Calculated properties

At the transition-state theory on rev-vdW-DF2//r2SCAN+rVV10 level, the reaction [C4H9O3P]H* + Ru(EtCp)(dmpd) → [C4H9O3P]Ru(EtCp)* + Hdmpd (Ru(EtCp)(dmpd) = (2,4-dimethylpentadienyl)(ethylcyclopentadienyl)ruthenium) at a full inhibitor layer of butylphosphonic acid (bound by BuPO3H2 + OH* → PC4H10O3* + H2O; 0.7 per nm²) on methyl-terminated amorphous SiO2 with residual OH (2.8 Si-CH3 and 1.4 OH per nm²), a model of SiOCH (at a gas pressure of 10 Pa, in a 1.45 nm² simulation cell) (remark: not checked against measurements; from a constrained structure, not a true saddle; one patch of a glass that a learned potential made; the slab may have a lower form; the top may be a constrained point on the way into the layer; with estimated vibrations) shows a log₁₀ of the net reaction rate per surface site (s⁻¹) at 150 °C, side reactions ignored of -12.4, a log₁₀ of the net reaction rate per surface site (s⁻¹) at 250 °C, side reactions ignored of -10.3 and a log₁₀ of the net reaction rate per surface site (s⁻¹) at 350 °C, side reactions ignored of -8.8.

According to PW6B95-D3(BJ)//ωB97X-D3(BJ), the gas-phase ligand exchange TaF5 + Zn(C2H5)2 → Ta(C2H5)F4 + Zn(C2H5)F (remark: not checked against measurements) has a ΔHr(T = 298 K) of 39.1 kJ/mol.

At the ωB97M-V//ωB97X-D3(BJ) level, the gas-phase abstraction Ru(EtCp)(dmpd) + OH → Ru(cyclo[C(CH2CH2)CHCHCHCH])(dmpd) + H2O (dmpd: 2,4-dimethylpentadienyl) shows an Eckart tunnelling correction κ for the highest-energy TS at 100 °C of 1, an Eckart tunnelling correction κ for the highest-energy TS at 200 °C of 1, an Eckart tunnelling correction κ for the highest-energy TS at 300 °C of 1 and an Eckart tunnelling correction κ for the highest-energy TS at 400 °C of 1.

According to r2SCAN+rVV10, wurtzite AlN with Ga on 4.17% of the cation sites and Y on 4.17% of the cation sites (stress-free, one quasi-random Al44Ga2Y2N48 cell) (remark: this method missed its lab check) has a kt² of 7.2 %.

According to r2SCAN with semicore states, an O atom (bonded to 2 In and 1 Ga at 1.82 to 2.09 Å) in amorphous oxide with a metal composition of In:Ga:Zn = 3:1:1 (quenched, defect-free, sample ID 4) (remark: such values missed their lab check; a learned potential made the glass) has a C_Q (e²qQ/h) of ¹⁷O of 5.27 MHz.

At the rev-vdW-DF2 level, N(CH3)2 on Ni-terminated delta-Ni2Si(100), cell setting b < a < c (in-plane cell area 1.05 nm²) (remark: not checked against measurements; the surface itself rearranges; a forced packing, past saturation) shows a ΔEf per adsorbate at θ = 7.6 nm⁻² (ref. CH4(g), NH3(g), H2(g)) of 2.53 eV.

According to r2SCAN on r2SCAN+rVV10 geometries, a surface S atom (bonded to H and Zn, and to Hf of the adsorbate; accepting an H bond from S, donating an H bond to S; level with the adsorbate-free surface's top heavy atom) beside the adsorbed product of the step S-H* + Hf(NMe2)4 → S-Hf(NMe2)3* + HNMe2 on zinc-blende ZnS(110), with one H2S for each top Zn, a third of them split into SH and H (adsorbate coverage of 0.82 per nm²) (remark: the surface is metastable, as it has a lower form; the product may have lower forms) has a S Bader charge (ground state) of -0.63 e and a net Bader charge of the core-ionized sulfur atom, core-hole charge included of -0.43 e.

At the RPBE//rev-vdW-DF2 level, the decomposition of surface-bound PFO to surface-bound PO and fluorine adatom on Rh(111) (remark: not checked against measurements) shows a reaction energy E_rxn, non-interacting separate adsorbates of 0.37 eV.

According to r2SCAN+rVV10, the reaction Mg(C5H5)2(g) + H* → MgC5H5* + C5H6(g) (exchange with a surface group; the molecule's C atom bonds to the surface group's H atom, and the rest of the molecule stays on the surface) at a surface Ga atom on hydrogen-terminated Al0.25Ga0.75N(0001) surface (H coverage of 3/4 monolayer, surface supercell of 1.04 nm²) (remark: crowded by its periodic images; one random arrangement of the alloy; other bonds change too) has a R(C-H) in the transition-state geometry, new bond of 1.30 Å, a length of the shortest of 5 scissile Mg–C bonds in the TS geometry of 2.42 Å, a TS bond length r(Mg–C), longest of 5 bonds broken in the reaction of 3.20 Å, a TS bond length of the Ga–H bond that is cleaved of 2.10 Å and a lower bound on the imaginary mode frequency at the first-order saddle point of 367 1/cm.

According to HISS, the point defect V_C in C (Fd-3m) (spin-polarized, total moment 3 μB at charge state -1 and 2 μB at charge state -2) (remark: such barriers missed their lab check, and real ones can be far lower) has an activation barrier for capture of an electron at charge -1, Marcus model of 0.81 eV.

According to RPBE, V_Si on Si-terminated B20-RhSi(110) (bulk-truncated surface, most stable termination) (remark: not checked against measurements) has an E_f^eff at 300 °C (relative to stoichiometric bulk) of 0.54 eV.

At the r2SCAN+rVV10 level, Br-covered NiAl(110) at a coverage of 13.0 Br atoms/nm², starting from the clean surface (surface area of 0.92 nm² per cell) (remark: a rebuilt layer, which a real surface needn't reach; from a provisional projection) shows an average Ni-Al back-bond ICOHP before surface modification (bonds that stay intact, surface Ni that receives 1 added Br) of -1.55 eV and an ICOHP_avg,after of retained Ni–Al back bonds for surface Ni coordinated by 1 added Br of -1.59 eV.